Calculated properties

Formula, Symmetry, Case, Method, Result
BiSb3Te6, Cm, "(100) biaxial strain, ε = +3%", PBE+D3(BJ), longest distance from Sb to its first shell of neighbours 3.314 Å; strain normal to the (100) plane -3.178 %
Al3As2Sb, Imm2, +0.8% strain applied along the [100] axis, DFT-PBEsol, longest distance from Sb to its first shell of neighbours 2.658 Å; mean transverse strain -0.209 %
Co2InSb, C2/m, -1.5% biaxial strain in the (100) plane, DFT-PBEsol, longest distance from Sb to its first shell of neighbours 2.638 Å; strain normal to the (100) plane 1.349 %
CuSb4AlTe8, C2/m, +1% strain applied along the [010] axis, rev-vdW-DF2, longest distance from Sb to its first shell of neighbours 3.313 Å; mean transverse strain -0.327 %